DFT results

* Cu (fcc) sigma-7 (321)[-111] symmetric tilt grain boundary with Mn solute, replacing the most tightly squeezed copper atom, one solute atom for every 0.96 nm²: r2SCAN meta-GGA (remark: this method missed its lab check) E_seg vs. substitutional solute in bulk Cu (E_seg < 0: segregation favored) 0.26 eV